Simulation summary

formula & space group & system & theory & total energy per atom referenced to zero strain [meV/atom] & ⟨σ$_∥$⟩ (tension positive) [GPa] \\
\hline
ordered Si$_{0.5}$Ge$_{0.5}$ & P6$_3$mc & biaxially strained by -4.5% in the (11$\bar{2}$0) plane, cell otherwise fixed & PET-OMAD-S (machine-learned potential) & 54.90 & -10.07 \\
Be$_2$ZnF$_6$ & C222 & biaxially strained by +2.4% in the (001) plane, cell otherwise fixed & GGA-PBEsol & 4.521 & 2.175 \\